Simulation summary

| crystal | space group | system | theory | remark | result |
|---|---|---|---|---|---|
| WSi | P-6m2 | - | AM05 | without LO-TO splitting | highest-frequency Γ mode without LO–TO splitting 417 cm⁻¹ |
| SnZnSeTe | R3m | - | SevenNet-l3i5 (machine-learned potential) | doubtful: it relaxed to a cell whose proportions differ from the given one's by over 8% | lowest ω_opt(Γ) (< 0 if imaginary) 15.10 cm⁻¹ |
| Ga2InAlO6 | P-3m1 | +1.5% biaxial strain in the (10-10) plane | DFT-PBE | - | CBM effective mass 0.23 m_0 |
| AlSc2BN4 | Pm | - | PET-OMat-S (machine-learned potential) | - | formation enthalpy -1.23 eV per atom |
| ZnMgSe2 | P3m1 | +2.25% uniaxial strain along [0001], other dimensions held | DFT-PBEsol | - | ΔE vs. the undeformed cell 3.421 meV per atom; uniaxial stress (tension positive) 2.097 GPa |
| NiCo2RuSi8 | P2/m | +1% biaxial strain in the (001) plane | PET-OMat-S (machine-learned potential) | - | volume 13.7 A^3/atom |
| CuPt-ordered AlGaAs2 | R3m | -0.75% uniaxial strain along [0001] | SevenNet-l3i5 (machine-learned potential) | - | volume 23.6 A^3/atom |
| Mo3WN4 | P63mc | - | DFT-PBEsol | - | volume 9.9 A^3/atom |
| WRu3N4 | P-3m1 | on the lattice of WMo3N4 | DFT-r2SCAN | - | near-Fermi-level density of states (DOS, window half-width ≈ 0.2 eV) 0.879 states/eV per atom |
| CuInBr4 | C2/m | - | HSEsol | - | calculated bandgap energy 1.69 eV |
| NiMgO2 | R-3m | - | WC | - | largest on-site spin moment 1.568 μ_B |
| HfZrO4 | R-3m | at 3 GPa | AM05 | - | volume 10.7 A^3/atom |